Simulation summary

* SrPb$_4$Te$_5$ (No. 166), under biaxial strain of +1.6% in the (0001) plane, other dimensions fixed: r²SCAN effective mass of electrons 0.20 m0
* ordered Mg$_{0.5}$Hg$_{0.25}$Cd$_{0.25}$Te (No. 156): LDA (VWN) effective mass of electrons 0.05 m0
* Nb3SnGe5 (C2), on the lattice of V3SnGe5: r²SCAN average distance from each atom to its closest neighbor 2.599 angstrom, average distance from the Nb site to its 10 nearest neighbors 2.747 angstrom
* Ga$_2$AsPO$_6$ (No. 160): HSE06 ρ 4.532 g/cm³, average distance from each atom to its closest neighbor 1.754 angstrom, lattice parameter a 5.401 angstrom, cell length c 14.85 angstrom, average distance from the Ga site to the atoms in its nearest-neighbour shell 1.971 angstrom
* fluorine (No. 12): r2SCAN+D3(BJ) (remark: doubtful) effective mass of electrons 1.81 m0
* Ta$_3$Bi$_4$LiO$_{14}$ (No. 15): MACE-MPA-0 (machine-learned potential) average volume per atom 14.0 Å³/atom
* Pt$_{15}$Fe$_4$Mn (No. 123): PET-OMat-S (machine-learned potential) average volume per atom 15.0 Å³/atom
* CoRu$_7$ (No. 166): BEEF-vdW net spin moment 0.29 μ_B/atom
* PoBiBr (No. 156): PET-MAD-S 1.6+D3(BJ) (machine-learned potential) softest optical mode frequency at q = 0 (negative if unstable) 63.35 1/cm
* Al$_3$Ga$_4$N$_3$Sb$_4$ (No. 160): r²SCAN ΔH$_f$ 0.02 eV atom⁻¹
* Au$_5$Mo (No. 189): SevenNet-l3i5 (machine-learned potential) average volume per atom 18.0 Å³/atom
* PtHfCa$_4$O$_8$ (No. 10), (010) in-plane biaxial strain of -4.5%: PET-OMAD-S (machine-learned potential) average volume per atom 11.8 Å³/atom
* Ni$_4$Pt$_4$MnFe (No. 99): r²SCAN (remark: not the ground state) net spin moment 1.19 μ_B/atom
* ZrLi$_2$Cs$_2$Se$_4$ (No. 21): SevenNet-0+D3(BJ) (machine-learned potential) average volume per atom 30.4 Å³/atom
* PtPdCaGe$_2$ (No. 119): r²SCAN electronic DOS in a window of about ±0.2 eV centered on the Fermi energy 0.499 states/eV per atom
* ordered Cd$_{0.8}$Zn$_{0.2}$Se$_{0.2}$Te$_{0.8}$ (No. 8): r²SCAN softest optical mode frequency at q = 0 (negative if unstable) 32.81 1/cm